Ga4TeSe2S (P3m1), -1.2% biaxial strain in the (0001) plane; LDA; energy relative to the unstrained cell 2.509 meV/atom; mean in-plane stress, positive in tension -1.435 GPa
SnHfSi2O8 (Imm2, orthorhombic), in the unit cell of SnGeSi2O8; mBJ; mean electron mass 0.43 m_e
ZnMn2Te4 (Fd-3m, cubic), +0.8% (110) biaxial strain; PBE; density of states within about 0.4 eV of the Fermi level 0.472 states/eV per atom; spin polarisation near the Fermi level 44.95 %; largest spin moment on one atom 3.699 μB; energy relative to the unstrained cell 0.579 meV/atom; mean in-plane stress, positive in tension 0.600 GPa
Ru2PtAgAl (I4mm, tetragonal), uniaxial [110] strain of +3%; PBEsol; lattice constant a 2.916 Å; lattice constant c 16.99 Å; density 12.23 g/cm³; mean distance to the nearest neighbour 2.594 Å; shortest distance from Pt to its first shell of neighbours 2.684 Å; longest distance from Pt to its first shell of neighbours 2.916 Å